Computed values

crystal; space group; case; functional; remark; result
shorted parallel-plate capacitor made of (0001)-oriented WZ Al0.67Sc0.33N and (111)-oriented, titanium-terminated TiN electrodes; -; 8 cation planes thick, ordered alloy with zigzag chains of the rarer cation, rock-salt TiN strained to fit the film, abrupt single-domain model, with 2/3 N added for each outermost cation at its top interface, polarized away from the top interface, at the interface that the polarization points away from; r2SCAN+rVV10; "not checked against measurements; the electrode is strained by up to 5.6%; an electrode reconstructed"; "areal density of contacts between scandium in the film and titanium in the electrode 3.6 per nm²; minimum Sc(film)–Ti(electrode) interatomic distance d_min 3.04 Å; average length of interfacial contacts between Sc atoms of the film and Ti atoms of the electrode 3.04 Å"
CH2-bridged OSG (SiCOH) with CH2 at 25% of the bridging sites (modeled as Si32C16O48H32); -; reaction Si-C + HF → Si-F + H-C of one molecule with one Si-C bond, at one 1.85 Å Si–C linkage selected for a low-energy saddle point, target Si bonded to 2 O and 2 C, leaving C to 2 H and 2 Si, with Si–C–X angles of 107°, 108° and 120°; PBE0-D3(BJ) on r2SCAN+rVV10 geometries; the glass is a bond-switching model; "computed band gap at Γ of the host cell before the molecule is added 7.13 eV; computed Eg(Γ) of the cell in the reactant complex 7.24 eV; computed HOMO–LUMO gap of the transition-state cell at Γ 7.35 eV; computed cell bandgap at the Γ point after the reaction 7.31 eV"
W2N; I41/amd; randomly placed Al atoms on W sites, 6.2 per 100 lattice sites, or 9% of the W sites; r2SCAN on PBEsol geometries; -; "approximate percentage of the projected density of states at EF on W atoms 92 %; approximate percentage of the projected density of states at EF on N atoms 8 %; approximate percentage of the projected density of states at EF on Al atoms 0.0 %"
CHCHC* + O* -> CCHC* + OH* on Rh (211); -; -; optB88-vdW//rev-vdW-DF2; "the same calculation in rev-vdW-DF2 missed its lab check; a much lower path may exist"; ΔE‡ from the separately adsorbed reactants 1.68 eV